PBEsol+DMFT gives orthorhombic VPd2Zn [Fmmm] a long-time d-shell moment in the paramagnet (maximum over sites) of 2.386 μB and a max. instantaneous d moment of 2.866 μB.

PBEsol+DMFT gives trigonal TiMn2S6 [P-3m1] a long-time d-shell moment in the paramagnet (maximum over sites) of 3.163 μB and a max. instantaneous d moment of 3.397 μB.